r2SCAN+rVV10 gives the band of the symmetric Si-H stretch of SiH2 bonded to two Si (one mode per cell) at the reacting site after the step Si2H6(g) → Si2H5* + H* (at the two atoms of one dimer (bare Si and bare Si)) on (2×1) Si(001) with H termination everywhere else (cell covering 2.4 square nanometres) (remark: not checked against measurements; this method's intensities are noisy on Si and Ge, and weak ones by twofold or more; the product may have lower forms) an IIR per cell (E ⊥ surface) of 1.3 km/mol.
GGA-PBEsol gives the band of the O-H stretch of weakly hydrogen-bonded OH bonded to Si (one mode per cell) at the reacting site after the step O-H* + SiCl4 → O-SiCl3* + HCl on amorphous SiO2 with 4.1 OH per nm² (1.5 nm² cell) (remark: not checked against measurements; one small patch, and a learned potential made the glass; the product may have lower forms; rough, from few k-points) an in-plane infrared intensity Ix + Iy per cell of 1000 km/mol.
r2SCAN+rVV10 predicts that the band of the Si-N stretch of NH2 bonded to Si (mixed with the motion of the slab's own bonds; one mode per cell) at the reacting site before the step N-H* + Si(nPr)Cl3 → N-Si(nPr)Cl2* + HCl on β-Si3N4(0001) with 6.0 NH2/nm² and 6.0 NH/nm² (cell covering 1.5 square nanometres) (remark: not checked against measurements) has an IIR per cell (E ⊥ surface) of 22 km/mol.